Simulation summary

crystal & case & theory & remark & result \\
\hline
methylated amorphous SiO$_{2}$ with 2.8 × 10¹⁴ Si-CH$_{3}$/cm² and 1.4 × 10¹⁴ OH/cm² (SiOCH model) & reaction O-[C3H9Si]* + Cu(hfac)2 → O-Cu(hfac)* + [C3H9Si]hfac (Cu(hfac)2 = bis(hexafluoroacetylacetonato)copper) at a full inhibitor layer of (dimethylamino)trimethylsilane (bound by SiMe3(NMe2) + H* → SiC3H9* + C2H7N; 0.7 per nm²), 1.45 nm² cell, gas at 10 Pa & transition-state theory on HSE06-D3(BJ)//r²SCAN+rVV10 & not checked against measurements; an unconfirmed saddle; crowded by its periodic images; one patch of a glass that a learned potential made; the slab may have a lower form; with estimated vibrations & base-10 logarithm of the per-site net rate in s⁻¹ at 150 °C, assuming no competing reactions -18.3; base-10 logarithm of the per-site net rate in s⁻¹ at 250 °C, assuming no competing reactions -15.2; base-10 logarithm of the per-site net rate in s⁻¹ at 350 °C, assuming no competing reactions -13.2 \\
Si(100)-(2×1), with one H on each dimer atom, carrying the product of Ru(chd)(CO)3 → Ru(chd)(CO)2* + CO & reaction RuH(chd)(CO)2* + H2 → RuH(chd)(CO)(H2)* + CO, 1.18 nm² cell, gas at 10 Pa & transition-state theory on HSE06-D3(BJ)//r²SCAN+rVV10 & not checked against measurements; an unconfirmed saddle; other bonds change too; the saddle may be that of another motion; with estimated vibrations & base-10 logarithm of the per-site net rate in s⁻¹ at 150 °C, assuming no competing reactions -18.4; base-10 logarithm of the per-site net rate in s⁻¹ at 250 °C, assuming no competing reactions -14.4; base-10 logarithm of the per-site net rate in s⁻¹ at 350 °C, assuming no competing reactions -11.7; base-10 logarithm of the per-site net rate in s⁻¹ at 450 °C, assuming no competing reactions -9.8 \\
pristine (100) surface of TiN & reaction [C8H17S]* + Mo(CO)6 → [C8H17S]Mo(CO)5* + CO at a full inhibitor layer of 1-octanethiol (bound by OctSH → C8H17S* + ½ H2; 5.6 per nm²), less one molecule per cell,, 1.78 nm² cell, gas at 10 Pa & transition-state theory on rev-vdW-DF2//r²SCAN+rVV10 & not checked against measurements; from a constrained structure, not a true saddle; its electronic state is in doubt; the final products' energy is unknown; the reference layer relaxed to a lower form; with estimated vibrations & base-10 logarithm of the per-site net rate in s⁻¹ at 150 °C, assuming no competing reactions -38.3; base-10 logarithm of the per-site net rate in s⁻¹ at 250 °C, assuming no competing reactions -31.4; base-10 logarithm of the per-site net rate in s⁻¹ at 350 °C, assuming no competing reactions -26.6 \\
clean W(110) surface & reaction MoCl5 → MoCl5* (between the inhibitors) at a full inhibitor layer of FC6H4NH2 (bound by FC6H4NH2 → C6H5NF* + ½ H2; 2.7 per nm²), 1.48 nm² cell, gas at 10 Pa & transition-state theory on r²SCAN+rVV10 & not checked against measurements; each molecule is taken to wait as the bound ion; from a constrained structure, not a true saddle; the adsorbed precursor is ionized, so this holds only at about one per cell; the inhibitors move aside, over an unknown barrier; the top may be a constrained point on the way into the layer; with estimated vibrations & base-10 logarithm of the per-site net rate in s⁻¹ at 250 °C, assuming no competing reactions -2.5; base-10 logarithm of the per-site net rate in s⁻¹ at 400 °C, assuming no competing reactions 0.3; base-10 logarithm of the per-site net rate in s⁻¹ at 550 °C, assuming no competing reactions 0.2 \\